Calculated properties

Fe2CoPd (Cmcm) by DFT-PBEsol → electronic density of states near the Fermi level (within about 0.2 eV) 0.714 states/eV per atom, spin polarisation near the Fermi level -56.69 %, maximum site-projected spin moment 2.683 Bohr magnetons
zinc-blende HfN by DFT (LDA) → electronic density of states near the Fermi level (within about 0.2 eV) 0.310 states/eV per atom, mean carrier speed at the Fermi energy 7.514 10⁵ m/s
tetragonal CIn2Mn6N (P4/mmm) by DFT-PBE → electronic density of states near the Fermi level (within about 0.2 eV) 0.811 states/eV per atom, spin polarisation near the Fermi level -21.16 %, maximum site-projected spin moment 1.509 Bohr magnetons
CrZrCN (P4/mmm), on the lattice of VZrCN by revTPSS → electronic density of states near the Fermi level (within about 0.2 eV) 0.339 states/eV per atom, mean carrier speed at the Fermi energy 3.943 10⁵ m/s, spin polarisation near the Fermi level 44.84 %, maximum site-projected spin moment 2.500 Bohr magnetons
S8VWZr2, sheet by DFT-PBEsol (remark: not the ground state) → electronic density of states near the Fermi level (within about 0.2 eV) 0.578 states/eV per atom
hexagonal ISbW (P-6m2), at a pressure of 3 GPa by DFT (LDA) → electronic density of states near the Fermi level (within about 0.2 eV) 0.881 states/eV per atom
orthorhombic GeSiSn (Imm2) by DFT-PBE → electronic density of states near the Fermi level (within about 0.2 eV) 0.076 states/eV per atom
B1-MoN (Fm-3m) by DFT-r2SCAN → electronic density of states near the Fermi level (within about 0.2 eV) 0.843 states/eV per atom, mean carrier speed at the Fermi energy 6.057 10⁵ m/s
monoclinic AlCoNi (Cm), (001) biaxial strain, ε = -2% by DFT-PBE → electronic density of states near the Fermi level (within about 0.2 eV) 0.945 states/eV per atom, spin polarisation near the Fermi level -35.08 %, maximum site-projected spin moment 0.691 Bohr magnetons, total energy per atom referenced to zero strain 7.845 meV atom⁻¹, average in-plane stress (tensile positive) -5.100 GPa
hexagonal Al7Ni (P-6m2), (0001) biaxial strain, ε = +0.75% by DFT-PBE → electronic density of states near the Fermi level (within about 0.2 eV) 0.390 states/eV per atom
tetragonal CGe3 (P-4m2) by GFN1-xTB (tight binding) → electronic density of states near the Fermi level (within about 0.2 eV) 0.065 states/eV per atom
LaPbAlNbO6 (F-43m), -4.5% biaxial strain in the (001) plane, other dimensions held by DFT-r2SCAN → electronic density of states near the Fermi level (within about 0.2 eV) 0.447 states/eV per atom, total energy per atom referenced to zero strain 77.95 meV atom⁻¹, average in-plane stress (tensile positive) -26.19 GPa
GdAuIn (P-62m) by WC (remark: doubtful) → electronic density of states near the Fermi level (within about 0.2 eV) 0.530 states/eV per atom, spin polarisation near the Fermi level -27.77 %
rhombohedral AlAsGaN (R3m) by DFT-PBE → electronic density of states near the Fermi level (within about 0.2 eV) 0.332 states/eV per atom
rhombohedral AgAlCu2 (R3m) by DFT-PBE → electronic density of states near the Fermi level (within about 0.2 eV) 0.274 states/eV per atom, mean carrier speed at the Fermi energy 8.584 10⁵ m/s
CePtGa3 (I-4m2) by DFT-PBEsol (remark: doubtful) → electronic density of states near the Fermi level (within about 0.2 eV) 1.323 states/eV per atom, spin polarisation near the Fermi level 57.67 %
tetragonal BiTeTh (P4/nmm) by TPSS → electronic density of states near the Fermi level (within about 0.2 eV) 0.473 states/eV per atom
trigonal PtSe6SnV (P3m1), under uniaxial strain of +1.5% in the [11-20] direction by rev-vdW-DF2 → electronic density of states near the Fermi level (within about 0.2 eV) 0.372 states/eV per atom, spin polarisation near the Fermi level 69.88 %, maximum site-projected spin moment 1.439 Bohr magnetons, total energy per atom referenced to zero strain 1.151 meV atom⁻¹, uniaxial stress (tension positive) 1.129 GPa
hexagonal Cu6Ir3Pt (P-6m2), at a pressure of 8 GPa by DFT-PBEsol → electronic density of states near the Fermi level (within about 0.2 eV) 0.908 states/eV per atom
cubic AlSbTa6 (Pm-3) by rSCAN → electronic density of states near the Fermi level (within about 0.2 eV) 1.104 states/eV per atom
NbCu (P-6m2) by DFT-PBE → electronic density of states near the Fermi level (within about 0.2 eV) 0.837 states/eV per atom, mean carrier speed at the Fermi energy 4.814 10⁵ m/s, c11 168.0 GPa, c12 210.0 GPa, c13 85.42 GPa, c33 252.7 GPa
tetragonal O6OsTc (P4/mmm), at a pressure of 8 GPa by DFT-r2SCAN → electronic density of states near the Fermi level (within about 0.2 eV) 0.272 states/eV per atom
tetragonal N3Sc2Y (I4/mmm), (110) biaxial strain, ε = -1.5% by AM05 → electronic density of states near the Fermi level (within about 0.2 eV) 0.029 states/eV per atom, total energy per atom referenced to zero strain 7.979 meV atom⁻¹, average in-plane stress (tensile positive) -7.112 GPa
rhombohedral BiNiO3 (R3c) by revPBE → electronic density of states near the Fermi level (within about 0.2 eV) 0.535 states/eV per atom
Cs2LiAsBr6 (P4/mmm) by revTPSS (remark: doubtful) → electronic density of states near the Fermi level (within about 0.2 eV) 0.154 states/eV per atom
tetragonal As2CoLi2Mn (P-4m2), (001) biaxial strain, ε = -2.4% by revTPSS → electronic density of states near the Fermi level (within about 0.2 eV) 0.442 states/eV per atom, spin polarisation near the Fermi level 13.99 %, maximum site-projected spin moment 2.826 Bohr magnetons
rhombohedral AlLi2SbZn2 (R3m), under uniaxial strain of -1% in the [0001] direction by DFT (LDA) → electronic density of states near the Fermi level (within about 0.2 eV) 0.259 states/eV per atom, total energy per atom referenced to zero strain 0.409 meV atom⁻¹, uniaxial stress (tension positive) -0.717 GPa
rhombohedral CHfN3Ti3 (R3m), (0001) biaxial strain, ε = +1% by optB88-vdW → electronic density of states near the Fermi level (within about 0.2 eV) 0.364 states/eV per atom, total energy per atom referenced to zero strain 3.443 meV atom⁻¹, average in-plane stress (tensile positive) 5.373 GPa
hexagonal BiPd (P63/mmc) by WC → electronic density of states near the Fermi level (within about 0.2 eV) 0.491 states/eV per atom, mean carrier speed at the Fermi energy 8.469 10⁵ m/s
orthorhombic CFe2Te (Pmc21) by DFT-PBE → electronic density of states near the Fermi level (within about 0.2 eV) 0.800 states/eV per atom, spin polarisation near the Fermi level -49.51 %, maximum site-projected spin moment 0.691 Bohr magnetons
tetragonal CaO6PbRu2 (I-42m) by DFT-PBE → electronic density of states near the Fermi level (within about 0.2 eV) 0.733 states/eV per atom, spin polarisation near the Fermi level -20.17 %, maximum site-projected spin moment 0.162 Bohr magnetons
tetragonal AuHf2 (I4/mmm), at the lattice parameters of Hf2Cu by DFT-r2SCAN → electronic density of states near the Fermi level (within about 0.2 eV) 0.318 states/eV per atom, mean carrier speed at the Fermi energy 5.468 10⁵ m/s